Task: estimate the MACE-MPA-0 (machine-learned potential) result for YCd4SbS3O in Pmmm (remark: doubtful: the cell and its end members may not have kept one structure).
Answer: excess enthalpy over a mechanical mixture of P4/mmm YCd4SbO4 and P4/mmm YCd4SbS4 36.53 meV atom⁻¹